Calculated properties

| crystal | symmetry | system | theory | remark | result |
|---|---|---|---|---|---|
| ZrS2I2 | #2 | (001) in-plane biaxial strain of +1.5% | rev-vdW-DF2 | - | computed bandgap 1.14 eV |
| FeZrSi | #129 | - | r²SCAN+rVV10 | - | atomic volume 15.2 Å^3/atom |
| GaNi4Pt4 | #139 | - | HSEsol | - | density of states N(E) averaged over approximately E_F ± 0.2 eV 0.335 states/eV per atom; spin polarization near the Fermi level -39.68 %; maximum site-projected spin moment 0.996 μB |
| MnLaGe | #59 | UUDD spin arrangement | HSE06 | - | magnetization M 0.14 Bohr magnetons per atom |
| RaSr2Pb6As6 | P-31m | - | MS0 | doubtful | hole eff. mass (directional harmonic avg.) 0.884 m_0 |
| W2N3 | P63/mmc | +3.6% uniaxial strain along [0001], other dimensions held | HISS+SOC | - | density of states N(E) averaged over approximately E_F ± 0.2 eV 0.273 states/eV per atom |
| C20F18 | #5 | - | HSE06+D3 | - | computed bandgap 4.46 eV |
| Ga6N4PAs | P3m1 | - | SevenNet-0 (machine-learned potential) | doubtful: it relaxed to a cell whose proportions differ from the given one's by over 8% | elastic constant C44 35.59 GPa; polycrystalline Poisson's ratio ν (Hill average) 0.355; Vickers hardness H_V from an empirical formula 5.297 GPa; longitudinal wave speed c_L in a polycrystal 5.310 km/s; polycrystalline shear wave velocity 2.519 km/s; θ_D from elastic constants 345.8 K |